When an Al-on-Cd substitution in CdCr₂S₄ (cadmium chromium sulfide) [I4₁/amd, No. 141] (sublattice concentration 1/4) is calculated with PBEsol, the substitution energy is -0.62 eV.
When Se substituting for C (site 3 of 3) in AgC4N3 [Cm] (1 in 16) is calculated with r2SCAN (remark: doubtful: it includes the strain energy of another functional's geometry), the substitution energy is 2.09 eV.
When a Na-on-Mn substitution (next to 4 Co and 4 Mn) in Mn₂CoAl [F4̄3m, No. 216] (sublattice concentration 1/16) is calculated with r2SCAN, the substitution energy is 2.73 eV.
When Bi substituting for Te (site 2 of 3) in Mg3Cd2ZnTe6 [P-4m2] (1 in 24) is calculated with LDA (remark: doubtful: it includes the strain energy of another functional's geometry), the substitution energy is 2.14 eV.
When an Ag-on-Pt substitution in ScRh₂PtB [P2/m, No. 10] (sublattice concentration 1/6) is calculated with HSE06 (remark: doubtful: it includes the strain energy of another functional's geometry), the substitution energy is 2.42 eV.
We ran PBEsol on Ga substituting for Cd in UCdO4 [R-3m] (1 in 4) and found that its substitution energy is -0.47 eV.
We ran PBEsol on a Sb-on-Sn substitution (site 2 of 3) in Sn₃Ge₃Se₅Te [P3m1, No. 156] (sublattice concentration 1/9) and found that its substitution energy is 0.89 eV.
When an As-on-Ge substitution in SnPtGe [F4̄3m, No. 216] (sublattice concentration 1/8) is calculated with PET-OMAD-S (machine-learned potential), the substitution energy is 0.14 eV.
We ran r2SCAN+SOC on a Hf-on-Ta substitution in Ti₃TaIn₂ [P4/mmm, No. 123] (sublattice concentration 1/4) (remark: doubtful: it includes the strain energy of another functional's geometry) and found that its substitution energy is 0.44 eV.
When a P-on-N substitution (next to 2 Ga, 3 Sc and 1 Y) in Y₃Sc₂GaN₆ [Cm, No. 8] (sublattice concentration 1/18) is calculated with LDA (remark: doubtful: it includes the strain energy of another functional's geometry), the substitution energy is 1.13 eV.
We ran HSE06 on a Rb-on-K substitution in KIO₃ (potassium iodate) [R3c, No. 161] (sublattice concentration 1/6) and found that its substitution energy is 0.00 eV.
We ran r2SCAN on a Be-on-Si substitution in Mg₂SiO₄ (magnesium orthosilicate) [Fd3̄m, No. 227] (sublattice concentration 1/4) and found that its substitution energy is 7.13 eV.
When a Sc-on-Ti substitution in TiGa₆ [P6₃/mmc, No. 194] (sublattice concentration 1/6) is calculated with LDA (remark: doubtful: it includes the strain energy of another functional's geometry), the substitution energy is -0.43 eV.
When a Si-on-C substitution in ZrTiCSe [P6₃mc, No. 186] (sublattice concentration 1/8) is calculated with TM (remark: doubtful: it includes the strain energy of another functional's geometry), the substitution energy is 1.77 eV.
We ran r2SCAN on a Mg-on-Sr substitution in tetragonal strontium titanate [I4/mcm, No. 140] (sublattice concentration 1/8) and found that its substitution energy is 3.09 eV.
When a Ta-on-Hf substitution in CdI2-type hafnium ditelluride (sublattice concentration 1/9) is calculated with r2SCAN+D3(BJ), the substitution energy is 2.09 eV.